Calculated properties

| Formula | Symmetry | Case | Functional | Remark | Result |
|---|---|---|---|---|---|
| titanium aluminide | #123 | shear displacement of 1/2[10-1] across the (111) slip plane | r2SCAN meta-GGA | not checked against measurements | ideal shear strength (atoms relaxed only normal to the slip plane) 8.04 GPa |
| am-Ga2O3 | - | O atom (bonded to 4 Ga; 2.47 Å from the defect) at interstitial H (charge -1; as H on metal; nearest metals Ga at 1.6 Å, Ga at 2.8 Å, Ga at 2.9 Å, Ga at 3.0 Å and Ga at 3.2 Å) | r2SCAN meta-GGA | such values missed their lab check; a learned potential made the glass; usually not the lowest form at this charge | oxygen-17 quadrupolar coupling C_Q 3.97 MHz; quadrupole asymmetry parameter η 0.68 |
| HF2⁻-induced In–O cleavage of the anionic indium silicate cluster model [In(OH)3-OSi(OH)3]⁻ in water | - | 3 additional explicit H₂O, etchant at 1 mol L⁻¹, path starting with binding of the new group at the metal center | LC-ωPBE-D3(BJ)/SMD//B3LYP-D4 | this method missed its lab check; continuum solvation is poor at so high a charge; the metal has fewer neighbors than in many solids, so may react far more easily than its film; the metal may hold too few waters; ωB97M-V's barriers on metals are below measured ones; forms with a further bridge, which can be much lower, were left out | Gibbs energy of activation at 25 °C taken as the largest increase from the reactants or any preceding minimum 22.4 kJ/mol; log10 of the pseudo-first-order Eyring rate constant per bond in s⁻¹ at 25 °C and 1 mol/L etchant 8.9 |
| pristine molybdenum (110) substrate | - | Cl atom (in ClMoO2; bonded to Mo) of reacted MoO2Cl2 (split into ClMo (on Mo), 2 × O (on Mo) and Cl (on Mo)), at a coverage of 0.89/nm² | PBEsol ΔSCF on r2SCAN+rVV10 geometries | its lab check passed, but had no case like this; other products may be lower; a charge-transfer final state, so the main line may lie higher | Cl 2p3/2 binding energy (referenced to the Fermi level, calibrated to one measured line) 197.84 eV |
| TaCl on the Al-terminated (110) surface of Al3Ta | - | - | RPBE//rev-vdW-DF2 | the same calculation in rev-vdW-DF2 missed its lab check | energy of formation from Ta(s), HCl(g) and H2(g) -0.21 eV |
| α-cristobalite SiO2(101) with 4.9 single silanols per nm² | - | reaction O-SiH(NMe2)2* → O-SiH(NMeCH2)* + HNMe2 (hydrogen transfer between ligands; following O-H* + SiH(NMe2)3 → O-SiH(NMe2)2* + HNMe2; the grafted Si is bonded to one O of the surface), 1.63 nm² cell | ωB97M-V//r2SCAN+rVV10 with a CCSD(T) cluster correction | not checked against measurements; a lower path may exist | activation energy 2.74 eV |
| amorphous Al2O3 with 7.2 OH/nm² | - | MoCl5 adsorbed on a full inhibitor layer of bis(dimethylamino)dimethylsilane (bound by SiMe2(NMe2)2 + H* → SiC4H12N* + C2H7N; 1.8 per nm²), less one molecule per cell,, surface cell area 1.11 nm² | r2SCAN+rVV10 | one patch of a glass that a learned potential made; the slab has a lower form | d(Cl_ads–H_surf), shortest 2.52 Å; d(Mo_ads–O_surf), shortest 2.15 Å; z-position of the precursor Mo relative to the top heavy atom of the undisturbed layer -0.2 Å; Bader charge of the adsorbate -0.18 e |
| a regular Ga-O bond near the interface of amorphous HfO2 on amorphous InGaZnO4 | - | 1.4 Å into the amorphous InGaZnO4 from interface 1, total charge 0, reaction: among the atoms of Ga-O + H2, a step that breaks Ga-H, Ga-H and O-H and forms Ga-H, Ga-H and O-H | HSE06 + transition-state theory with a kT/h prefactor | one path at one site in one model; a more direct path may be much lower; not checked against measurements | log10 kf (kf in s⁻¹, ZPE-corrected) at 125 °C 2.5; log10 kf (kf in s⁻¹, ZPE-corrected) at 400 °C 7.0; log10 of the backward rate constant in s⁻¹, including ZPE correction, at 125 °C -2.5; log10 of the backward rate constant in s⁻¹, including ZPE correction, at 400 °C 4.0 |
| L12 TaRh3 | - | single-crystalline, specularity parameter p = 0, average over crystal orientations | PBEsol + a Boltzmann size-effect model | not checked against measurements; its bulk resistivity comes from a calculation that missed its lab check | thin-film resistivity at 295 K and 5 nm thickness 17.3 μΩ·cm; thin-film resistivity at 295 K and 10 nm thickness 12.9 μΩ·cm; thin-film resistivity at 295 K and 20 nm thickness 10.4 μΩ·cm; thin-film resistivity at 295 K and 50 nm thickness 8.87 μΩ·cm |
| amorphous In-Ga-Zn oxide (In:Ga:Zn = 10:1:1) | - | O atom (neighbours In at 2.13 Å (which has 5 O), In at 2.16 Å (5 O), In at 2.28 Å (6 O), In at 2.42 Å (5 O); 2.72 Å from the defect) at an O vacancy (charge 0; the missing O was bonded to 4 In; nearest metals In at 1.9 Å, In at 2.1 Å, In at 2.3 Å, In at 2.3 Å and In at 3.4 Å) | LAK ΔSCF on r2SCAN geometries | not checked against measurements; a learned potential made the glass | O 1s chemical shift in binding energy, referenced to the average of all O sites in the defect-free film 0.06 eV |
| GeS2 in non-crystalline form | - | one Ar atom, diffusion bottleneck in a single cell, its center 2.53 Å from the closest atom of the guest-free glass, closest contact d(Ar–S) = 3.02 Å | r2SCAN on r2SCAN+rVV10 geometries | not checked against measurements; a learned potential made the glass; the top is approximate, as no saddle converged | permeation activation energy EP (maximum along the most favorable pathway through the glass, measured from the free gas) 0.76 eV; diffusion activation energy ED (maximum along the most favourable pathway through the glass, measured from the most stable site) 0.84 eV |
| β-Si3N4(0001) with 6.0 × 10¹⁴ cm⁻² OH and 6.0 × 10¹⁴ cm⁻² NH | - | reaction O-H* + HfCl4 → O-HfCl3* + HCl at a full inhibitor layer of (dimethylamino)trimethylsilane (bound by SiMe3(NMe2) + H* → SiC3H9* + C2H7N; 2.0 per nm²), supercell area 1.50 nm², p_gas = 10 Pa | transition-state theory on rev-vdW-DF2//r2SCAN+rVV10 | not checked against measurements; from a constrained structure, not a true saddle; the slab has a lower form; with estimated vibrations | log10(net TOF / s⁻¹) at 150 °C, without competing reactions -14.5; log10(net TOF / s⁻¹) at 250 °C, without competing reactions -11.9; log10(net TOF / s⁻¹) at 350 °C, without competing reactions -10.2 |
| gas-phase dissociative ionization e⁻ + Mo(CO)(PMe3) → Mo(PMe3)⁺ + CO + 2 e⁻ | - | - | ωB97M-V//ωB97X-D3(BJ) | not checked against measurements; far from the other functionals | thermochemical onset at 0 K 6.26 eV |
| SiF2(ads) on Ir(111) | - | - | detailed balance with unit sticking on r2SCAN+rVV10//rev-vdW-DF2 | the same calculation in rev-vdW-DF2 missed its lab check on binding energies | log10(k_des/s⁻¹) at 200 °C -22.5; log10(k_des/s⁻¹) at 300 °C -15.7; log10(k_des/s⁻¹) at 400 °C -10.9 |
| dissociation of Mo(NH2)Cl4* into MoCl4* and NH2* on Mo/N-terminated β-Mo2N(001) | - | - | harmonic transition-state theory on RPBE//rev-vdW-DF2 | - | base-10 logarithm of the forward reaction rate constant in s⁻¹ at 200 °C 2.9; base-10 logarithm of the forward reaction rate constant in s⁻¹ at 300 °C 4.7; base-10 logarithm of the forward reaction rate constant in s⁻¹ at 400 °C 5.9; base-10 logarithm of the per-site reverse rate constant in s⁻¹ at 300 °C and unit coverages 3.8 |
| low-density non-crystalline InGaZnO4 (mass density 5.24 g/cm³) | - | Ga atom (bonded to 4 O; 3.83 Å from the defect) at an O vacancy holding one H (charge -1; as H on metal; the missing O was bonded to 1 In, 1 Ga and 1 Zn; nearest metals Ga at 1.8 Å, Zn at 2.1 Å, In at 2.3 Å, Zn at 2.9 Å and Zn at 3.2 Å) | r2SCAN meta-GGA | such values missed their lab check; a learned potential made the glass; it may ionize in a larger cell; metals trap two of the electrons, and in HSE06 such forms are almost never as stable as charge +1 | ⁷¹Ga C_Q 11.1 MHz; quadrupole asymmetry parameter η 0.28 |
| methyl-terminated OSG (SiCOH) with Me/Si = 1.0 (Si22C22O33H66 cell) | - | reaction Si-O + HCl → Si-Cl + H-O of one molecule with one Si-O bond, averaged over 3 representative bonds | PBE0-D3(BJ) on r2SCAN+rVV10 geometries | the same calculation in r2SCAN+rVV10 missed its lab check on reaction energies; the glass is a bond-switching model | reaction energy relative to the gas-phase molecule and the pristine glass (negative = exothermic) 0.27 eV |
| amorphous In-Ga-Zn oxide (In:Ga:Zn = 3:1:2) | - | In atom (neighbours O at 2.02, 2.04, 2.05 and 2.08 Å; nearest metal Zn at 3.01 Å; 3.99 Å from the defect) at an O vacancy (charge +1; the missing O was bonded to 1 In, 2 Ga and 1 Zn; nearest metals In at 1.8 Å, Ga at 2.1 Å, Zn at 2.1 Å, Ga at 2.2 Å and In at 3.8 Å) | HSE06 on r2SCAN geometries | a learned potential made the glass; it may ionize in a larger cell; this form is never the stable one in HSE06 | atomic s spin population ρs in the PAW sphere 0.003 electrons; spin-up minus spin-down p occupancy of the atom's PAW sphere 0.001 electrons; local d spin magnetization in the PAW sphere 0.000 electrons |
| IrHF2 → IrHF + F (gas phase) | - | - | PBE0-D3(BJ)//ωB97X-D3(BJ) | not checked against measurements; a ground state's spin is unsure | bond dissociation energy (BDE) at 0 K 4.73 eV |
| free-standing (112) slab of tetragonal (P42/nmc) Hf0.5Zr0.5O2 with 4 cation layers | - | indices based on a 3.6 × 3.6 × 5.2 Å unit cell, layered Hf/Zr ordering, bare surfaces | r2SCAN+rVV10 | not checked against measurements; the film left that phase as it relaxed, and what it became depends on the search | average bond length in cation layer 1 from the surface (averaged over both surfaces) 2.101 Å; average bond length in cation layer 2 from the surface (averaged over both surfaces) 2.122 Å |
| zirconium silicate | #141 | oxygen-site vacancy, charge -1, spin 1/2, about Cs symmetry, nucleus: O with 1 Si at 1.64 Å and 2 Zr at 2.11 to 2.25 Å, 2.25 Å from the atom with the most spin | HSE06 hybrid DFT | - | oxygen-17 hyperfine interaction tensor eigenvalue closest to zero -1.89 MHz; intermediate-magnitude principal value of the ¹⁷O hyperfine tensor 2.60 MHz; largest-magnitude principal value of the ¹⁷O hyperfine tensor 2.83 MHz; core-polarization contribution to the ¹⁷O isotropic hyperfine coupling constant 0.57 MHz |
| gaseous SnH2(C2H4)⁻ | - | doublet, in loosely held pieces, anion of: (ethylene)dihydridotin | ωB97X-D3(BJ) | - | Hirshfeld charge of the tin atom -0.53 e; integrated spin density on the Sn atom (Hirshfeld partitioning) 0.94 |
| polar orthorhombic (Pca21) Hf0.5Zr0.5O2 with Pb on 3.12% of the cation sites and compensating vacancies on 1.56% of the O sites | - | stress-free, one quasi-random Zr16Hf15PbO63 cell, single domain, axis 1 the long one and 3 along the polarization as counted from fluorite | r2SCAN+rVV10 | not checked against measurements | stress-form piezoelectric constant (e33) -1.44 C/m2; stress-form piezoelectric constant (e31) -1.61 C/m2; stress-form piezoelectric constant (e32) -1.75 C/m2; stress-form piezoelectric constant (e15) -0.24 C/m2; stress-form piezoelectric constant (e24) 0.66 C/m2 |
| adlayer of atomic Si on Si-terminated tetragonal WSi2(112) | - | supercell area of 1.24 nm² | rev-vdW-DF2 | not checked against measurements; at best metastable in rev-vdW-DF2 | E_form per adsorbate (mean, 19.3 nm⁻², reference states SiH4(g), H2(g)) 0.12 eV |
| polar orthorhombic (Pca21) HfO2 with Sc on 6.25% of the cation sites and F on 3.12% of the anion sites | - | stress-free, one quasi-random Hf30Sc2O62F2 cell, uniform polarization reversal with the polar and spacer layers swapping roles | r2SCAN+rVV10 | not checked against measurements | energy difference between the reversed and initial states at fixed dopant positions 34.2 meV per formula unit; Ps = ΔP/2 along the c axis 51.8 μC cm⁻² |
| reaction Ru(CH2CHCHCH2)(PhEt)* → Ru(cyclo[C(CHCH3)CHCHCHCHCH])(CH2CHCHCH2)* + H* on Ru(0001) precovered with 0.6 PhEt per nm² | - | 1.59 nm² cell, PhEt: ethylbenzene | harmonic transition-state theory on RPBE//rev-vdW-DF2 | may be too fast, as any rise to the separated fragments isn't counted; the reactant is unbound in this method, so this means little | base-10 logarithm of the forward reaction rate constant in s⁻¹ at 200 °C 9.9; base-10 logarithm of the forward reaction rate constant in s⁻¹ at 300 °C 10.5; base-10 logarithm of the forward reaction rate constant in s⁻¹ at 400 °C 10.9 |
| one Fe atom on free-standing pristine monolayer 1H-MoTe2 | - | - | rev-vdW-DF2 on r2SCAN+rVV10 geometries | not checked against measurements; assumes that the spin changes freely | ΔE‡ for passage through the sheet from the most stable site 3.05 eV |
| polar orthorhombic Hf0.5Zr0.5O2 (space group 29) with cation-site Gd at 6.25% and compensating O vacancies on 1.56% of the O sublattice | - | ε_biax = -2%, (111) film, one Hf15Zr15Gd2O63 SQS, monodomain, axes: 1 long, 3 along P (P = 0 in fluorite) | DFT (PBEsol) | not checked against measurements | stress-form piezoelectric constant (e33) -1.78 C/m2; stress-form piezoelectric constant (e31) -0.85 C/m2; stress-form piezoelectric constant (e32) -1.62 C/m2; stress-form piezoelectric constant (e15) -0.10 C/m2; stress-form piezoelectric constant (e24) 0.79 C/m2 |
| a free-standing (111) film of 5 cation layers cut from rhombohedral (R3) HfO2 | - | indexed on a 5.1 × 5.1 × 5.1 Å cell, with 2 H2O taken up on each face per 44 Å² cell, faces named by its polarization as cut | r2SCAN+rVV10 | not checked against measurements; the film left that phase as it relaxed, and what it became depends on the search | (d_1,2 − d_bulk)/d_bulk for cation planes numbered from the +P face 3.5 %; (d_2,3 − d_bulk)/d_bulk for cation planes numbered from the +P face 3.2 %; (d_3,4 − d_bulk)/d_bulk for cation planes numbered from the +P face 3.2 %; (d_4,5 − d_bulk)/d_bulk for cation planes numbered from the +P face 3.5 % |
| aqueous [Bi(NH3)5(H2O)2]³⁺ | - | distorted pentagonal bipyramidal, singlet | ωB97M-V/SMD//B3LYP-D4 with no outer waters | - | IAO partial charge of Bi 1.65 e; mean q_IAO per NH₃ ligand 0.24 e; mean IAO charge of the aqua ligands 0.06 e; charge of the most positive hydrogen atom in the intrinsic atomic orbital basis 0.424 e |
| W at the coincidence interface of Ru(0001) with Ti(0001) | - | one solute atom per 1.01 nm², matched at 16:13 surface cells, rotated by 13.9°, Ti strained by 2.2% and 2.2% | DFT (PBEsol) | not checked against measurements; an idealized interface, with no sites tried inside the Ti | minimum segregation energy over all sites, relative to a substitutional site in bulk Ru (negative if bound) -0.14 eV |
| gas-phase dissociative ionization e⁻ + MePO3H2 → CH3P(O)OH + OH⁺ + 2 e⁻ | - | parent molecule: methylphosphonic acid | r2SCAN-D4//ωB97X-D3(BJ) | not checked against measurements | thermochemical onset at 0 K 17.85 eV |